Calculated properties

We ran Boltzmann equation in r²SCAN+D4, with S's mass set to 79 on BiS2 (space group C2/m) (temperature: 300, mass of: S, mass: 79.0) and found that its mean lattice thermal conductivity at 300 K by the Boltzmann equation in r2SCAN, with one element's mass changed is 1.28 W/(m K), its lattice thermal conductivity in its best direction at 300 K by the Boltzmann equation in r2SCAN, with one element's mass changed is 2.00 W/(m K), its lattice thermal conductivity in its worst direction at 300 K by the Boltzmann equation in r2SCAN, with one element's mass changed is 0.52 W/(m K), its ratio of the best direction's lattice thermal conductivity to the worst's at 300 K by the Boltzmann equation in r2SCAN, with one element's mass changed is 3.86, its mean lattice thermal conductivity with one isotope of each element at 300 K by the Boltzmann equation in r2SCAN, with one element's mass changed is 1.28 W/(m K) and its mean width of the phonons, as a share of their frequency, at 300 K by the Boltzmann equation in r2SCAN, with one element's mass changed is 4.00 %. We ran Boltzmann equation in r²SCAN+rVV10, with Zn's mass set to 30 on As4 Ge1 In2 Zn1 (space group #121) (temperature: 300, grain: 20, mass of: Zn, mass: 30.0) and found that its mean lattice thermal conductivity at 300 K by the Boltzmann equation in r2SCAN, with one element's mass changed is 14.29 W/(m K), its lattice thermal conductivity in its best direction at 300 K by the Boltzmann equation in r2SCAN, with one element's mass changed is 14.52 W/(m K), its lattice thermal conductivity in its worst direction at 300 K by the Boltzmann equation in r2SCAN, with one element's mass changed is 13.82 W/(m K), its ratio of the best direction's lattice thermal conductivity to the worst's at 300 K by the Boltzmann equation in r2SCAN, with one element's mass changed is 1.05, its mean lattice thermal conductivity with one isotope of each element at 300 K by the Boltzmann equation in r2SCAN, with one element's mass changed is 14.39 W/(m K) and its mean width of the phonons, as a share of their frequency, at 300 K by the Boltzmann equation in r2SCAN, with one element's mass changed is 0.79 %. We ran Boltzmann equation in r²SCAN, with As's mass set to 27 on famatinite-type Cu₃AsSe₄ (temperature: 300, grain: 20, mass of: As, mass: 27.0) (remark: without scattering by electrons) and found that its mean lattice thermal conductivity at 300 K by the Boltzmann equation in r2SCAN, with one element's mass changed is 4.45 W/(m K), its lattice thermal conductivity in its best direction at 300 K by the Boltzmann equation in r2SCAN, with one element's mass changed is 4.79 W/(m K), its lattice thermal conductivity in its worst direction at 300 K by the Boltzmann equation in r2SCAN, with one element's mass changed is 3.76 W/(m K), its ratio of the best direction's lattice thermal conductivity to the worst's at 300 K by the Boltzmann equation in r2SCAN, with one element's mass changed is 1.27, its mean lattice thermal conductivity with one isotope of each element at 300 K by the Boltzmann equation in r2SCAN, with one element's mass changed is 4.49 W/(m K) and its lattice thermal conductivity along a at 300 K by the Boltzmann equation in r2SCAN, with one element's mass changed is 4.79 W/(m K). We ran Boltzmann equation in r²SCAN+rVV10, with Si's mass set to 56 on chalcopyrite cadmium silicon diarsenide (temperature: 300, mass of: Si, mass: 56.0) and found that its mean lattice thermal conductivity at 300 K by the Boltzmann equation in r2SCAN, with one element's mass changed is 7.56 W/(m K), its lattice thermal conductivity in its best direction at 300 K by the Boltzmann equation in r2SCAN, with one element's mass changed is 7.73 W/(m K), its lattice thermal conductivity in its worst direction at 300 K by the Boltzmann equation in r2SCAN, with one element's mass changed is 7.23 W/(m K), its ratio of the best direction's lattice thermal conductivity to the worst's at 300 K by the Boltzmann equation in r2SCAN, with one element's mass changed is 1.07, its mean lattice thermal conductivity with one isotope of each element at 300 K by the Boltzmann equation in r2SCAN, with one element's mass changed is 7.66 W/(m K) and its mean width of the phonons, as a share of their frequency, at 300 K by the Boltzmann equation in r2SCAN, with one element's mass changed is 1.02 %. We ran Boltzmann equation in r²SCAN+rVV10, with Hg's mass set to 65.4 on ordered Mg₀.₇₅Hg₀.₂₅Te (space group #215) (temperature: 300, mass of: Hg, mass: 65.4) and found that its mean lattice thermal conductivity at 300 K by the Boltzmann equation in r2SCAN, with one element's mass changed is 4.33 W/(m K), its lattice thermal conductivity in its best direction at 300 K by the Boltzmann equation in r2SCAN, with one element's mass changed is 4.33 W/(m K), its lattice thermal conductivity in its worst direction at 300 K by the Boltzmann equation in r2SCAN, with one element's mass changed is 4.33 W/(m K), its ratio of the best direction's lattice thermal conductivity to the worst's at 300 K by the Boltzmann equation in r2SCAN, with one element's mass changed is 1.00, its mean lattice thermal conductivity with one isotope of each element at 300 K by the Boltzmann equation in r2SCAN, with one element's mass changed is 4.41 W/(m K) and its mean width of the phonons, as a share of their frequency, at 300 K by the Boltzmann equation in r2SCAN, with one element's mass changed is 1.83 %. We ran Boltzmann equation in r²SCAN, with As's mass set to 127.6 on As2 Gd3 Te1 (space group #164) (temperature: 300, mass of: As, mass: 127.6) (remark: without scattering by electrons or spins; metallic, and in good metals electrons carry most of the heat; the lattice part leaves out scattering by electrons, so may be too high) and found that its mean lattice thermal conductivity at 300 K by the Boltzmann equation in r2SCAN, with one element's mass changed is 11.93 W/(m K), its lattice thermal conductivity in its best direction at 300 K by the Boltzmann equation in r2SCAN, with one element's mass changed is 12.58 W/(m K), its lattice thermal conductivity in its worst direction at 300 K by the Boltzmann equation in r2SCAN, with one element's mass changed is 10.63 W/(m K), its ratio of the best direction's lattice thermal conductivity to the worst's at 300 K by the Boltzmann equation in r2SCAN, with one element's mass changed is 1.18, its mean lattice thermal conductivity with one isotope of each element at 300 K by the Boltzmann equation in r2SCAN, with one element's mass changed is 12.54 W/(m K) and its lattice thermal conductivity along a at 300 K by the Boltzmann equation in r2SCAN, with one element's mass changed is 12.58 W/(m K). We ran Boltzmann equation in r²SCAN+rVV10, with O's mass set to 128 on O1 Te1 Zr1 (space group #129) (temperature: 300, mass of: O, mass: 128.0) and found that its mean lattice thermal conductivity at 300 K by the Boltzmann equation in r2SCAN, with one element's mass changed is 7.73 W/(m K), its lattice thermal conductivity in its best direction at 300 K by the Boltzmann equation in r2SCAN, with one element's mass changed is 10.67 W/(m K), its lattice thermal conductivity in its worst direction at 300 K by the Boltzmann equation in r2SCAN, with one element's mass changed is 1.86 W/(m K), its ratio of the best direction's lattice thermal conductivity to the worst's at 300 K by the Boltzmann equation in r2SCAN, with one element's mass changed is 5.73, its mean lattice thermal conductivity with one isotope of each element at 300 K by the Boltzmann equation in r2SCAN, with one element's mass changed is 7.82 W/(m K) and its mean width of the phonons, as a share of their frequency, at 300 K by the Boltzmann equation in r2SCAN, with one element's mass changed is 1.46 %. When wurtzite MgSe (space group P63mc) (temperature: 300, mass of: Mg, mass: 63.5) is calculated with Boltzmann equation in r²SCAN, with Mg's mass set to 63.5, the mean lattice thermal conductivity at 300 K by the Boltzmann equation in r2SCAN, with one element's mass changed is 17.27 W/(m K), the lattice thermal conductivity in its best direction at 300 K by the Boltzmann equation in r2SCAN, with one element's mass changed is 17.66 W/(m K), the lattice thermal conductivity in its worst direction at 300 K by the Boltzmann equation in r2SCAN, with one element's mass changed is 17.08 W/(m K), the ratio of the best direction's lattice thermal conductivity to the worst's at 300 K by the Boltzmann equation in r2SCAN, with one element's mass changed is 1.03, the mean lattice thermal conductivity with one isotope of each element at 300 K by the Boltzmann equation in r2SCAN, with one element's mass changed is 18.40 W/(m K) and the mean width of the phonons, as a share of their frequency, at 300 K by the Boltzmann equation in r2SCAN, with one element's mass changed is 0.79 %. We ran Boltzmann equation in r²SCAN+rVV10, with S's mass set to 79 on ordered Cd₀.₅Zn₀.₅Te₀.₅S₀.₅ (space group #160) (temperature: 300, mass of: S, mass: 79.0) and found that its mean lattice thermal conductivity at 300 K by the Boltzmann equation in r2SCAN, with one element's mass changed is 7.83 W/(m K), its lattice thermal conductivity in its best direction at 300 K by the Boltzmann equation in r2SCAN, with one element's mass changed is 8.42 W/(m K), its lattice thermal conductivity in its worst direction at 300 K by the Boltzmann equation in r2SCAN, with one element's mass changed is 6.64 W/(m K), its ratio of the best direction's lattice thermal conductivity to the worst's at 300 K by the Boltzmann equation in r2SCAN, with one element's mass changed is 1.27, its mean lattice thermal conductivity with one isotope of each element at 300 K by the Boltzmann equation in r2SCAN, with one element's mass changed is 7.97 W/(m K) and its mean width of the phonons, as a share of their frequency, at 300 K by the Boltzmann equation in r2SCAN, with one element's mass changed is 1.70 %. When ordered In₀.₂₅Al₀.₇₅N (space group #8) (temperature: 300, mass of: In, mass: 27.0) is calculated with Boltzmann equation in r²SCAN, with In's mass set to 27, the mean lattice thermal conductivity at 300 K by the Boltzmann equation in r2SCAN, with one element's mass changed is 118.46 W/(m K), the lattice thermal conductivity in its best direction at 300 K by the Boltzmann equation in r2SCAN, with one element's mass changed is 144.79 W/(m K), the lattice thermal conductivity in its worst direction at 300 K by the Boltzmann equation in r2SCAN, with one element's mass changed is 99.86 W/(m K), the ratio of the best direction's lattice thermal conductivity to the worst's at 300 K by the Boltzmann equation in r2SCAN, with one element's mass changed is 1.45, the mean lattice thermal conductivity with one isotope of each element at 300 K by the Boltzmann equation in r2SCAN, with one element's mass changed is 118.62 W/(m K) and the mean width of the phonons, as a share of their frequency, at 300 K by the Boltzmann equation in r2SCAN, with one element's mass changed is 0.27 %. We ran Boltzmann equation in r²SCAN, with S's mass set to 79 on Na1 S2 Sm1 (space group #166) (temperature: 300, mass of: S, mass: 79.0) and found that its mean lattice thermal conductivity at 300 K by the Boltzmann equation in r2SCAN, with one element's mass changed is 4.23 W/(m K), its lattice thermal conductivity in its best direction at 300 K by the Boltzmann equation in r2SCAN, with one element's mass changed is 5.55 W/(m K), its lattice thermal conductivity in its worst direction at 300 K by the Boltzmann equation in r2SCAN, with one element's mass changed is 1.60 W/(m K), its ratio of the best direction's lattice thermal conductivity to the worst's at 300 K by the Boltzmann equation in r2SCAN, with one element's mass changed is 3.48, its mean lattice thermal conductivity with one isotope of each element at 300 K by the Boltzmann equation in r2SCAN, with one element's mass changed is 4.34 W/(m K) and its mean width of the phonons, as a share of their frequency, at 300 K by the Boltzmann equation in r2SCAN, with one element's mass changed is 1.80 %. We ran Boltzmann equation in r²SCAN, with Li's mass set to 23 on Li₄GeO₄ (lithium orthogermanate) (space group #63) (temperature: 300, mass of: Li, mass: 23.0) and found that its mean lattice thermal conductivity at 300 K by the Boltzmann equation in r2SCAN, with one element's mass changed is 7.25 W/(m K), its lattice thermal conductivity in its best direction at 300 K by the Boltzmann equation in r2SCAN, with one element's mass changed is 8.55 W/(m K), its lattice thermal conductivity in its worst direction at 300 K by the Boltzmann equation in r2SCAN, with one element's mass changed is 6.40 W/(m K), its ratio of the best direction's lattice thermal conductivity to the worst's at 300 K by the Boltzmann equation in r2SCAN, with one element's mass changed is 1.33, its mean lattice thermal conductivity with one isotope of each element at 300 K by the Boltzmann equation in r2SCAN, with one element's mass changed is 7.38 W/(m K) and its mean width of the phonons, as a share of their frequency, at 300 K by the Boltzmann equation in r2SCAN, with one element's mass changed is 2.70 %. We ran Boltzmann equation in r²SCAN, with Te's mass set to 209 on rock-salt barium monotelluride (temperature: 300, grain: 50, mass of: Te, mass: 209.0) and found that its mean lattice thermal conductivity at 300 K by the Boltzmann equation in r2SCAN, with one element's mass changed is 6.16 W/(m K), its lattice thermal conductivity in its best direction at 300 K by the Boltzmann equation in r2SCAN, with one element's mass changed is 6.16 W/(m K), its lattice thermal conductivity in its worst direction at 300 K by the Boltzmann equation in r2SCAN, with one element's mass changed is 6.16 W/(m K), its ratio of the best direction's lattice thermal conductivity to the worst's at 300 K by the Boltzmann equation in r2SCAN, with one element's mass changed is 1.00, its mean lattice thermal conductivity with one isotope of each element at 300 K by the Boltzmann equation in r2SCAN, with one element's mass changed is 6.42 W/(m K) and its mean width of the phonons, as a share of their frequency, at 300 K by the Boltzmann equation in r2SCAN, with one element's mass changed is 1.01 %. When F8 Ra1 Sc2 (space group #12) (temperature: 300, mass of: Ra, mass: 137.3) is calculated with Boltzmann equation in r²SCAN, with Ra's mass set to 137.3, the mean lattice thermal conductivity at 300 K by the Boltzmann equation in r2SCAN, with one element's mass changed is 2.80 W/(m K), the lattice thermal conductivity in its best direction at 300 K by the Boltzmann equation in r2SCAN, with one element's mass changed is 3.19 W/(m K), the lattice thermal conductivity in its worst direction at 300 K by the Boltzmann equation in r2SCAN, with one element's mass changed is 2.43 W/(m K), the ratio of the best direction's lattice thermal conductivity to the worst's at 300 K by the Boltzmann equation in r2SCAN, with one element's mass changed is 1.31, the mean lattice thermal conductivity with one isotope of each element at 300 K by the Boltzmann equation in r2SCAN, with one element's mass changed is 2.80 W/(m K) and the mean width of the phonons, as a share of their frequency, at 300 K by the Boltzmann equation in r2SCAN, with one element's mass changed is 4.80 %. We ran Boltzmann equation in r²SCAN, with Te's mass set to 32.1 on Cd4ZnTe5 (space group I-4) (temperature: 300, mass of: Te, mass: 32.1) and found that its mean lattice thermal conductivity at 300 K by the Boltzmann equation in r2SCAN, with one element's mass changed is 6.34 W/(m K), its lattice thermal conductivity in its best direction at 300 K by the Boltzmann equation in r2SCAN, with one element's mass changed is 6.54 W/(m K), its lattice thermal conductivity in its worst direction at 300 K by the Boltzmann equation in r2SCAN, with one element's mass changed is 5.96 W/(m K), its ratio of the best direction's lattice thermal conductivity to the worst's at 300 K by the Boltzmann equation in r2SCAN, with one element's mass changed is 1.10, its mean lattice thermal conductivity with one isotope of each element at 300 K by the Boltzmann equation in r2SCAN, with one element's mass changed is 6.48 W/(m K) and its mean width of the phonons, as a share of their frequency, at 300 K by the Boltzmann equation in r2SCAN, with one element's mass changed is 0.99 %. When Ga1 O6 Sm3 (space group #36) (temperature: 300, mass of: Sm, mass: 88.9) is calculated with Boltzmann equation in r²SCAN, with Sm's mass set to 88.9, the mean lattice thermal conductivity at 300 K by the Boltzmann equation in r2SCAN, with one element's mass changed is 5.39 W/(m K), the lattice thermal conductivity in its best direction at 300 K by the Boltzmann equation in r2SCAN, with one element's mass changed is 6.54 W/(m K), the lattice thermal conductivity in its worst direction at 300 K by the Boltzmann equation in r2SCAN, with one element's mass changed is 4.34 W/(m K), the ratio of the best direction's lattice thermal conductivity to the worst's at 300 K by the Boltzmann equation in r2SCAN, with one element's mass changed is 1.51, the mean lattice thermal conductivity with one isotope of each element at 300 K by the Boltzmann equation in r2SCAN, with one element's mass changed is 5.42 W/(m K) and the mean width of the phonons, as a share of their frequency, at 300 K by the Boltzmann equation in r2SCAN, with one element's mass changed is 1.89 %. We ran Boltzmann equation in r²SCAN, with Cs's mass set to 39.1 on Cs4 Ir1 O4 (space group #12) (temperature: 300, mass of: Cs, mass: 39.1) (remark: without scattering by spins) and found that its mean lattice thermal conductivity at 300 K by the Boltzmann equation in r2SCAN, with one element's mass changed is 1.29 W/(m K), its lattice thermal conductivity in its best direction at 300 K by the Boltzmann equation in r2SCAN, with one element's mass changed is 1.52 W/(m K), its lattice thermal conductivity in its worst direction at 300 K by the Boltzmann equation in r2SCAN, with one element's mass changed is 0.88 W/(m K), its ratio of the best direction's lattice thermal conductivity to the worst's at 300 K by the Boltzmann equation in r2SCAN, with one element's mass changed is 1.72, its mean lattice thermal conductivity with one isotope of each element at 300 K by the Boltzmann equation in r2SCAN, with one element's mass changed is 1.29 W/(m K) and its lattice thermal conductivity along a at 300 K by the Boltzmann equation in r2SCAN, with one element's mass changed is 1.03 W/(m K). When Cu2 S3 Si1 Te1 Zn1 (space group #8) (temperature: 300, mass of: Si, mass: 72.6) is calculated with Boltzmann equation in r²SCAN, with Si's mass set to 72.6, the mean lattice thermal conductivity at 300 K by the Boltzmann equation in r2SCAN, with one element's mass changed is 6.10 W/(m K), the lattice thermal conductivity in its best direction at 300 K by the Boltzmann equation in r2SCAN, with one element's mass changed is 7.15 W/(m K), the lattice thermal conductivity in its worst direction at 300 K by the Boltzmann equation in r2SCAN, with one element's mass changed is 5.36 W/(m K), the ratio of the best direction's lattice thermal conductivity to the worst's at 300 K by the Boltzmann equation in r2SCAN, with one element's mass changed is 1.33, the mean lattice thermal conductivity with one isotope of each element at 300 K by the Boltzmann equation in r2SCAN, with one element's mass changed is 6.18 W/(m K) and the mean width of the phonons, as a share of their frequency, at 300 K by the Boltzmann equation in r2SCAN, with one element's mass changed is 2.85 %. We ran Boltzmann equation in r²SCAN, with V's mass set to 10 on Ga4 O9 V2 (space group #12) (temperature: 300, mass of: V, mass: 10.0) (remark: without scattering by spins) and found that its mean lattice thermal conductivity at 300 K by the Boltzmann equation in r2SCAN, with one element's mass changed is 13.18 W/(m K), its lattice thermal conductivity in its best direction at 300 K by the Boltzmann equation in r2SCAN, with one element's mass changed is 15.94 W/(m K), its lattice thermal conductivity in its worst direction at 300 K by the Boltzmann equation in r2SCAN, with one element's mass changed is 11.12 W/(m K), its ratio of the best direction's lattice thermal conductivity to the worst's at 300 K by the Boltzmann equation in r2SCAN, with one element's mass changed is 1.43, its mean lattice thermal conductivity with one isotope of each element at 300 K by the Boltzmann equation in r2SCAN, with one element's mass changed is 13.28 W/(m K) and its lattice thermal conductivity along a at 300 K by the Boltzmann equation in r2SCAN, with one element's mass changed is 11.53 W/(m K). We ran Boltzmann equation in r²SCAN, with Mg's mass set to 2 on Mg1 O9 Ti4 (space group #12) (temperature: 300, mass of: Mg, mass: 2.0) and found that its mean lattice thermal conductivity at 300 K by the Boltzmann equation in r2SCAN, with one element's mass changed is 3.75 W/(m K), its mean lattice thermal conductivity with one isotope of each element at 300 K by the Boltzmann equation in r2SCAN, with one element's mass changed is 3.75 W/(m K), its mean width of the phonons, as a share of their frequency, at 300 K by the Boltzmann equation in r2SCAN, with one element's mass changed is 6.23 %, its share of the lattice thermal conductivity that is tunnelling between modes at 300 K by the Boltzmann equation in r2SCAN, with one element's mass changed is 32.66 %, its share of the heat-carrying phonons' scattering that is by four-phonon collisions at 300 K by the Boltzmann equation in r2SCAN, with one element's mass changed is 9.8 % and its free path beyond which half of the heat is carried at 300 K by the Boltzmann equation in r2SCAN, with one element's mass changed is 7.9 nm. We ran Boltzmann equation in r²SCAN+rVV10, with Te's mass set to 79 on Ag1 Ga1 Te3 Zn1 (space group #8) (temperature: 300, grain: 20, mass of: Te, mass: 79.0) and found that its mean lattice thermal conductivity at 300 K by the Boltzmann equation in r2SCAN, with one element's mass changed is 2.93 W/(m K), its lattice thermal conductivity in its best direction at 300 K by the Boltzmann equation in r2SCAN, with one element's mass changed is 3.41 W/(m K), its lattice thermal conductivity in its worst direction at 300 K by the Boltzmann equation in r2SCAN, with one element's mass changed is 2.56 W/(m K), its ratio of the best direction's lattice thermal conductivity to the worst's at 300 K by the Boltzmann equation in r2SCAN, with one element's mass changed is 1.33, its mean lattice thermal conductivity with one isotope of each element at 300 K by the Boltzmann equation in r2SCAN, with one element's mass changed is 2.95 W/(m K) and its mean width of the phonons, as a share of their frequency, at 300 K by the Boltzmann equation in r2SCAN, with one element's mass changed is 2.88 %. We ran Boltzmann equation in r²SCAN, with Ag's mass set to 63.5 on stannite-type AZTS (temperature: 300, grain: 20, mass of: Ag, mass: 63.5) and found that its mean lattice thermal conductivity at 300 K by the Boltzmann equation in r2SCAN, with one element's mass changed is 1.51 W/(m K), its lattice thermal conductivity in its best direction at 300 K by the Boltzmann equation in r2SCAN, with one element's mass changed is 1.70 W/(m K), its lattice thermal conductivity in its worst direction at 300 K by the Boltzmann equation in r2SCAN, with one element's mass changed is 1.15 W/(m K), its ratio of the best direction's lattice thermal conductivity to the worst's at 300 K by the Boltzmann equation in r2SCAN, with one element's mass changed is 1.47, its mean lattice thermal conductivity with one isotope of each element at 300 K by the Boltzmann equation in r2SCAN, with one element's mass changed is 1.52 W/(m K) and its mean width of the phonons, as a share of their frequency, at 300 K by the Boltzmann equation in r2SCAN, with one element's mass changed is 5.22 %. When C3 Hf4 Pd1 (space group #194) (temperature: 300, grain: 20, mass of: Pd, mass: 4.0) is calculated with Boltzmann equation in r²SCAN+rVV10, with Pd's mass set to 4 (remark: without scattering by electrons; metallic, and in good metals electrons carry most of the heat; the lattice part leaves out scattering by electrons, so may be too high), the mean lattice thermal conductivity at 300 K by the Boltzmann equation in r2SCAN, with one element's mass changed is 23.46 W/(m K), the lattice thermal conductivity in its best direction at 300 K by the Boltzmann equation in r2SCAN, with one element's mass changed is 30.78 W/(m K), the lattice thermal conductivity in its worst direction at 300 K by the Boltzmann equation in r2SCAN, with one element's mass changed is 8.80 W/(m K), the ratio of the best direction's lattice thermal conductivity to the worst's at 300 K by the Boltzmann equation in r2SCAN, with one element's mass changed is 3.50, the mean lattice thermal conductivity with one isotope of each element at 300 K by the Boltzmann equation in r2SCAN, with one element's mass changed is 25.37 W/(m K) and the lattice thermal conductivity along a at 300 K by the Boltzmann equation in r2SCAN, with one element's mass changed is 30.78 W/(m K). When Ca1 Ga1 N1 O1 (space group #29) (temperature: 300, mass of: Ga, mass: 114.8) is calculated with Boltzmann equation in r²SCAN, with Ga's mass set to 114.8, the mean lattice thermal conductivity at 300 K by the Boltzmann equation in r2SCAN, with one element's mass changed is 7.18 W/(m K), the lattice thermal conductivity in its best direction at 300 K by the Boltzmann equation in r2SCAN, with one element's mass changed is 8.41 W/(m K), the lattice thermal conductivity in its worst direction at 300 K by the Boltzmann equation in r2SCAN, with one element's mass changed is 5.58 W/(m K), the ratio of the best direction's lattice thermal conductivity to the worst's at 300 K by the Boltzmann equation in r2SCAN, with one element's mass changed is 1.51, the mean lattice thermal conductivity with one isotope of each element at 300 K by the Boltzmann equation in r2SCAN, with one element's mass changed is 7.27 W/(m K) and the mean width of the phonons, as a share of their frequency, at 300 K by the Boltzmann equation in r2SCAN, with one element's mass changed is 2.44 %. When Ag2 Cd1 Ge1 Te4 (space group #82) (temperature: 300, mass of: Cd, mass: 280.0) is calculated with Boltzmann equation in r²SCAN, with Cd's mass set to 280, the mean lattice thermal conductivity at 300 K by the Boltzmann equation in r2SCAN, with one element's mass changed is 0.94 W/(m K), the lattice thermal conductivity in its best direction at 300 K by the Boltzmann equation in r2SCAN, with one element's mass changed is 0.96 W/(m K), the lattice thermal conductivity in its worst direction at 300 K by the Boltzmann equation in r2SCAN, with one element's mass changed is 0.93 W/(m K), the ratio of the best direction's lattice thermal conductivity to the worst's at 300 K by the Boltzmann equation in r2SCAN, with one element's mass changed is 1.03, the mean lattice thermal conductivity with one isotope of each element at 300 K by the Boltzmann equation in r2SCAN, with one element's mass changed is 0.95 W/(m K) and the mean width of the phonons, as a share of their frequency, at 300 K by the Boltzmann equation in r2SCAN, with one element's mass changed is 4.94 %. We ran Boltzmann equation in r²SCAN, with Ge's mass set to 47.9 on Ge2 O7 Sr3 (space group #139) (temperature: 300, mass of: Ge, mass: 47.9) and found that its mean lattice thermal conductivity at 300 K by the Boltzmann equation in r2SCAN, with one element's mass changed is 8.22 W/(m K), its lattice thermal conductivity in its best direction at 300 K by the Boltzmann equation in r2SCAN, with one element's mass changed is 9.64 W/(m K), its lattice thermal conductivity in its worst direction at 300 K by the Boltzmann equation in r2SCAN, with one element's mass changed is 5.39 W/(m K), its ratio of the best direction's lattice thermal conductivity to the worst's at 300 K by the Boltzmann equation in r2SCAN, with one element's mass changed is 1.79, its mean lattice thermal conductivity with one isotope of each element at 300 K by the Boltzmann equation in r2SCAN, with one element's mass changed is 8.26 W/(m K) and its mean width of the phonons, as a share of their frequency, at 300 K by the Boltzmann equation in r2SCAN, with one element's mass changed is 2.43 %. When Be1 Te4 Zn3 (space group #121) (temperature: 300, mass of: Be, mass: 65.4) is calculated with Boltzmann equation in r²SCAN+rVV10, with Be's mass set to 65.4, the mean lattice thermal conductivity at 300 K by the Boltzmann equation in r2SCAN, with one element's mass changed is 15.76 W/(m K), the lattice thermal conductivity in its best direction at 300 K by the Boltzmann equation in r2SCAN, with one element's mass changed is 16.06 W/(m K), the lattice thermal conductivity in its worst direction at 300 K by the Boltzmann equation in r2SCAN, with one element's mass changed is 15.15 W/(m K), the ratio of the best direction's lattice thermal conductivity to the worst's at 300 K by the Boltzmann equation in r2SCAN, with one element's mass changed is 1.06, the mean lattice thermal conductivity with one isotope of each element at 300 K by the Boltzmann equation in r2SCAN, with one element's mass changed is 16.32 W/(m K) and the mean width of the phonons, as a share of their frequency, at 300 K by the Boltzmann equation in r2SCAN, with one element's mass changed is 0.72 %. We ran Boltzmann equation in r²SCAN, with Ba's mass set to 87.6 on tetragonal barium yttrium tantalate (temperature: 300, mass of: Ba, mass: 87.6) and found that its mean lattice thermal conductivity at 300 K by the Boltzmann equation in r2SCAN, with one element's mass changed is 2.40 W/(m K), its lattice thermal conductivity in its best direction at 300 K by the Boltzmann equation in r2SCAN, with one element's mass changed is 2.46 W/(m K), its lattice thermal conductivity in its worst direction at 300 K by the Boltzmann equation in r2SCAN, with one element's mass changed is 2.36 W/(m K), its ratio of the best direction's lattice thermal conductivity to the worst's at 300 K by the Boltzmann equation in r2SCAN, with one element's mass changed is 1.04, its mean lattice thermal conductivity with one isotope of each element at 300 K by the Boltzmann equation in r2SCAN, with one element's mass changed is 2.40 W/(m K) and its mean width of the phonons, as a share of their frequency, at 300 K by the Boltzmann equation in r2SCAN, with one element's mass changed is 4.30 %. We ran Boltzmann equation in r²SCAN+rVV10, with Ag's mass set to 24.3 on Ag2 Mg1 Si1 Te4 (space group #82) (temperature: 300, mass of: Ag, mass: 24.3) and found that its mean lattice thermal conductivity at 300 K by the Boltzmann equation in r2SCAN, with one element's mass changed is 1.77 W/(m K), its lattice thermal conductivity in its best direction at 300 K by the Boltzmann equation in r2SCAN, with one element's mass changed is 1.88 W/(m K), its lattice thermal conductivity in its worst direction at 300 K by the Boltzmann equation in r2SCAN, with one element's mass changed is 1.72 W/(m K), its ratio of the best direction's lattice thermal conductivity to the worst's at 300 K by the Boltzmann equation in r2SCAN, with one element's mass changed is 1.09, its mean lattice thermal conductivity with one isotope of each element at 300 K by the Boltzmann equation in r2SCAN, with one element's mass changed is 1.79 W/(m K) and its mean width of the phonons, as a share of their frequency, at 300 K by the Boltzmann equation in r2SCAN, with one element's mass changed is 4.59 %. When ordered CuIn₀.₅Al₀.₅S₂ (space group #82) (temperature: 300, mass of: In, mass: 27.0) is calculated with Boltzmann equation in r²SCAN, with In's mass set to 27, the mean lattice thermal conductivity at 300 K by the Boltzmann equation in r2SCAN, with one element's mass changed is 4.89 W/(m K), the lattice thermal conductivity in its best direction at 300 K by the Boltzmann equation in r2SCAN, with one element's mass changed is 5.00 W/(m K), the lattice thermal conductivity in its worst direction at 300 K by the Boltzmann equation in r2SCAN, with one element's mass changed is 4.68 W/(m K), the ratio of the best direction's lattice thermal conductivity to the worst's at 300 K by the Boltzmann equation in r2SCAN, with one element's mass changed is 1.07, the mean lattice thermal conductivity with one isotope of each element at 300 K by the Boltzmann equation in r2SCAN, with one element's mass changed is 4.91 W/(m K) and the mean width of the phonons, as a share of their frequency, at 300 K by the Boltzmann equation in r2SCAN, with one element's mass changed is 3.28 %. When chalcopyrite BeSnAs₂ (temperature: 300, mass of: Be, mass: 70.0) is calculated with Boltzmann equation in r²SCAN+rVV10, with Be's mass set to 70, the mean lattice thermal conductivity at 300 K by the Boltzmann equation in r2SCAN, with one element's mass changed is 20.81 W/(m K), the lattice thermal conductivity in its best direction at 300 K by the Boltzmann equation in r2SCAN, with one element's mass changed is 21.34 W/(m K), the lattice thermal conductivity in its worst direction at 300 K by the Boltzmann equation in r2SCAN, with one element's mass changed is 19.76 W/(m K), the ratio of the best direction's lattice thermal conductivity to the worst's at 300 K by the Boltzmann equation in r2SCAN, with one element's mass changed is 1.08, the mean lattice thermal conductivity with one isotope of each element at 300 K by the Boltzmann equation in r2SCAN, with one element's mass changed is 21.27 W/(m K) and the mean width of the phonons, as a share of their frequency, at 300 K by the Boltzmann equation in r2SCAN, with one element's mass changed is 0.52 %. When Ge1 Na2 O4 Zn1 (space group #7) (temperature: 300, mass of: Ge, mass: 28.0) is calculated with Boltzmann equation in r²SCAN, with Ge's mass set to 28, the mean lattice thermal conductivity at 300 K by the Boltzmann equation in r2SCAN, with one element's mass changed is 6.44 W/(m K), the lattice thermal conductivity in its best direction at 300 K by the Boltzmann equation in r2SCAN, with one element's mass changed is 7.63 W/(m K), the lattice thermal conductivity in its worst direction at 300 K by the Boltzmann equation in r2SCAN, with one element's mass changed is 4.96 W/(m K), the ratio of the best direction's lattice thermal conductivity to the worst's at 300 K by the Boltzmann equation in r2SCAN, with one element's mass changed is 1.54, the mean lattice thermal conductivity with one isotope of each element at 300 K by the Boltzmann equation in r2SCAN, with one element's mass changed is 6.49 W/(m K) and the mean width of the phonons, as a share of their frequency, at 300 K by the Boltzmann equation in r2SCAN, with one element's mass changed is 2.39 %.